Compound  Symmetry  experimental value  Method  Bulk modulus B [GPa]
Sr₂Pt₄GeSi₃  No. 115  -  DFT-r2SCAN  124
silver bismuth fluoride Ag₃BiF₇  No. 8  -  DFT-r2SCAN  52
Ba2CuAu  R3m  -  r2SCAN+rVV10  20
Y₆PtP₂S₃  No. 12  -  DFT-r2SCAN  87
cadmium zinc telluride Cd₂ZnTe₃  No. 9  -  r2SCAN+rVV10  46
cesium cerium oxide Cs₂CeO₃  No. 36  -  DFT-r2SCAN  37
CH₃N₂ORb  No. 61  -  r2SCAN+rVV10  26
intermetallic Y₂ScIn₂  No. 127  -  DFT-r2SCAN  64
intermetallic Y₃Zn₂Al₃  No. 63  -  DFT-r2SCAN  74
moganite (silica)  -  SiO2 (amorphous): bulk modulus 36.9 GPa  DFT-r2SCAN  26
Cu₃TeS  No. 11  -  r2SCAN+rVV10  54
C10H7Cl2NO  P-1  -  r2SCAN+rVV10  13